DFT results

crystal; symmetry; case; theory; remark; result
BaMgCuAs2 (100); I-4m2; film thickness 6.3 Å; r²SCAN; -; work function 3.32 eV
andalusite (Al2SiO5); -; point defect Cu_Si, on 1 of 4 sublattice sites; r2SCAN+D4; -; "net magnetic moment of the simulation cell (spin only) 3 Bohr magnetons; maximum local spin moment 1.119 Bohr magnetons"
Ra2AsI; R-3m; neutral point defect I_i, simulation box of 28 atoms; r²SCAN; -; net magnetic moment of the simulation cell (spin only) 1 Bohr magnetons
TaNb2Co9; P4/mmm; neutral point defect V_Nb, simulation box of 48 atoms; GGA-PBEsol; -; "mean density of states in a window of roughly ±0.4 eV centred on EF 1.190 states/eV per atom; spin polarization P close to the Fermi level -14.79 %; net magnetic moment of the simulation cell (spin only) 10.04 Bohr magnetons; maximum local spin moment 0.830 Bohr magnetons"
Zr6MnSi2; P-62m; Bi substituting for Si, 25% Bi; v2-sregTM; -; mean density of states in a window of roughly ±0.4 eV centred on EF 1.065 states/eV per atom
BaPbF6; R-3; -; PBEsol+D3(BJ); doubtful; directionally averaged hole effective mass (harmonic mean) 5.532 m0
A15 Nb3Pt; Pm-3n; Gd substituting for Nb, 1 in 24; HSE; -; ΔE_sub 1.10 eV
YPt2Ge; P63/mmc; neutral Pt vacancy, 32-atom cell; HSE; -; mean density of states in a window of roughly ±0.4 eV centred on EF 0.311 states/eV per atom
RuIr3; Pm-3m; -; PET-MAD-S 1.6 (machine-learned potential); -; volume per atom 14.1 Å^3/atom
FePb2C6N6; P-3; 2D sheet, layer count 1; HISS; -; calculated smallest valence-to-conduction band gap at the same k-point 5.322 eV
corundum-type Ti2O3; R-3c; Cd substituting for Ti, 1 in 16; MS-PBEl; -; mean density of states in a window of roughly ±0.4 eV centred on EF 0.416 states/eV per atom
ZrW2MoSe5S3; Pm; -; r2SCAN+D3(BJ); -; calculated band gap 0.00 eV